First-principles data

amorphous Al2O3 with 7.2 OH/nm², reaction MoCl5 → MoCl4* + Cl* at a full inhibitor layer of butanoic acid (bound by nPrCOOH + OH* → C4H7O2* + H2O; 4.5 per nm²), 1.11 nm² cell | HSE06-D3(BJ)//r²SCAN+rVV10 (remark: not checked against measurements; from a constrained structure, not a true saddle; one patch of a glass that a learned potential made; the slab has a lower form) | ΔE_TS (vs. separated reactants) 2.62 eV | E_TS − E_IS, with the adsorbed state as initial state (IS) 3.20 eV | increase in TS energy caused by the inhibitor, relative to the uninhibited surface, each at its best site 4.58 eV